Computed values

Crystal & Symmetry & System & Functional & Remark & Result \\
\hline
ordered Hf$_{0.5}$Zr$_{0.5}$O$_2$ & Pc & Ga$_\text{i}$ defect, ordered phase of the alloy, lowest-energy point on the hopping path & r²SCAN & a rival form or path lies close; not checked against measurements & lowest principal value of the defect elastic dipole, q = +3, Fermi energy at the valence-band maximum (expansion positive) 14.7 eV; intermediate principal double-force moment of the defect (elastic dipole, positive = expansive), charge +3, Fermi level at the top of the valence band 19.4 eV; largest principal value of the elastic dipole tensor in charge state +3 with the Fermi level at the VBM (positive for lattice expansion) 39.8 eV \\
gas-phase dissociative electron attachment e⁻ + Si(nBu)Cl3 → Si(nBu)Cl2 + Cl⁻ & - & - & PBE0-D3(BJ)//ωB97X-D3(BJ) & not checked against measurements & thermochemical threshold at 0 K 1.17 eV \\
amorphous In-Ga-Zn oxide (In:Ga:Zn = 3:1:2) & - & Zn atom (bonded to 5 O at 2.03 to 2.36 Å), defect-free, quenched sample 6 & r²SCAN & such values missed their lab check; a learned potential made the glass & ⁶⁷Zn quadrupolar coupling constant C_Q -11.4 MHz; asymmetry η$_Q$ of the quadrupole coupling tensor 0.54 \\
free-standing (001)-cut slab of Pbca TiO$_2$ (brookite) containing 5 layers of metal atoms & - & hkl relative to a 9.2 Å × 5.4 Å × 5.1 Å cell, unpassivated & one-shot HSE06 on r2SCAN+rVV10 orbitals and geometries & this method missed its lab check; the k-mesh can miss a band edge & ionisation potential from the bulk valence band maximum averaged over the two faces 8.17 eV \\
gaseous Al(EtCp) & - & name: (ethylcyclopentadienyl)aluminium & ωB97M-V//ωB97X-D3(BJ) & - & positive-ion energy change on relaxing from the neutral's geometry -0.36 eV \\
α-cristobalite SiO$_2$(101) surface with 4.9 single silanol groups per nm² & - & C atom (in C6H19AlN3; bonded to 3 H and N; C-N 1.44 Å; one of 4 alike) of reacted Al(NMe2)3 (turned into C6H19AlN3 (with H from the slab, on O)), adsorbed at an areal density of 0.61/nm² & r2SCAN+rVV10 & other products may be lower & shortest C–H bond length 1.09 Å; maximum C–H bond length 1.10 Å; height above the topmost non-hydrogen atom of the adsorbate-free surface 4.1 Å \\
S substituting for Al at the coincidence interface of NiAl(110) with O-terminated α-quartz SiO2(0001) & - & one solute atom per 1.74 nm², matched at 15:8 surface cells, rotated by 30°, SiO2 strained by 2.9% and 0.8% & r²SCAN & not checked against measurements; an idealized interface, with no sites tried inside the SiO2; the partner has distorted; a lower, rearranged form isn't counted; the conductor would break within itself first; the fracture surfaces are metastable; the bare oxygen-rich face may have a lower form & free-surface segregation energy from a substitutional site in bulk NiAl (negative if bound), solute on the NiAl fracture surface -5.02 eV \\
gaseous SnMe3(OSiMe3)⁻ & - & doublet, anion of: trimethyl(trimethylsiloxo)tin & ωB97X-D3(BJ) & the ion is at best metastable & minimum center–ligand bond length r(Sn–C) 2.170 Å; longest Sn(center)–C(ligand) distance 2.276 Å; d(Sn–O) 2.203 Å; smallest angle subtended at tin by two bonded carbon atoms 97 °; largest carbon–tin–carbon bond angle 103 °; smallest carbon–tin–oxygen angle 90 ° \\
unsupported 5-cation-layer (111) slab cleaved from ferroelectric o-HfO$_2$ (Pca21) & - & polar axis: c, adsorbed HF: 1 per face, cell area: 45 Å² & one-shot HSE06 on r2SCAN+rVV10 orbitals and geometries & not checked against measurements; includes the effect of the field from its faces' net charge & slab energy in excess of the bulk crystal and free HF at 0 K, divided by the total area of both surfaces 0.630 J/m²; energy above the monoclinic bulk (space group P21/c), with HF referenced to the free molecule at 0 K 248.5 meV per cation; [E(slab + n HF) − E(bare slab) − n E(HF)]/n -2.037 eV \\
In-Ga-O in the amorphous phase (In:Ga at. ratio 1:5) & - & Ga atom (with a share of the trapped electrons; neighbours O at 1.88, 1.91 and 2.07 Å; nearest metal In at 2.81 Å; 1.28 Å from the defect) at an O vacancy (charge 0; the missing O was bonded to 1 In and 3 Ga; nearest metals Ga at 1.3 Å, In at 2.2 Å, Ga at 2.4 Å, Ga at 3.0 Å and In at 3.5 Å) & r2SCAN ΔSCF & not checked against measurements; a learned potential made the glass & gallium 2p core-level binding energy minus its mean value in the film without defects -0.49 eV \\
parallel bilayer of CdI2-type PbCl2 on InSe sliding from AbbA BcA to AbbA CaB stacking & - & stacking sequence read from the bottom up, capital letters denote anions, lattice-matched by strain & optB86b-vdW & not checked against measurements; sensitive to the choice of valence shells & interlayer binding energy (in AbbA CaB stacking) 16.09 meV/Å²; sliding barrier (out of AbbA CaB stacking) 23.34 meV per unit cell; sliding barrier per area (out of AbbA CaB stacking) 1.615 meV/Å²; sliding barrier (out of AbbA BcA stacking) 15.51 meV per unit cell; peak interlayer shear stress (out of AbbA CaB stacking) 334 MPa \\
one Co atom on free-standing monolayer h-BN with a six-atom hole (one ring) whose 6 rim atoms each carry one H & - & where it lands & r2SCAN+rVV10 & - & net atomic charge of Co from Bader analysis 0.16 e; Co magnetic moment (Hirshfeld) 2.72 μ_B; total magnetic moment 3 μ_B; nearest-neighbor Co–B distance 2.05 Å \\
SiH$_3$SiH adsorbed on Si-terminated PtSi(011) (axes b < a < c) & - & - & RPBE//rev-vdW-DF2 & the same calculation in rev-vdW-DF2 missed its lab check & energy of formation from SiH$_4$(g) and H$_2$(g) 0.01 eV \\
lone Ni atom on a substrate-free pristine GaSe single layer & - & adsorbed state, 64-atom supercell of the sheet & HSE06+rVV10 on r2SCAN+rVV10 geometries & - & top filled electronic level, measured from the vacuum level on the side where the atom sits -6.13 eV; lowest unoccupied level relative to vacuum on the atom side -3.55 eV \\
an intermediate of the gas-phase insertion TiI4 + SiH2 → Ti(SiH2I)I3 & - & singlet, with both the old and the new bonds & ωB97M-V//ωB97X-D3(BJ) & not checked against measurements & enthalpy minus the summed enthalpies of the isolated reactants, all at 298 K -125.6 kJ mol⁻¹ \\
F on O's site in amorphous In-Ga-Zn oxide (In:Ga:Zn = 1:3:2) & - & at an O site originally bonded to Ga at 1.79 Å, Zn at 1.94 Å, Zn at 2.10 Å, In at 2.41 Å, Fermi level at the conduction band minimum, against ½F2 and ½O2 & DD-PBE0 & a learned potential made the glass; not checked against measurements; one site in one model & formation energy in charge state +1 -0.13 eV \\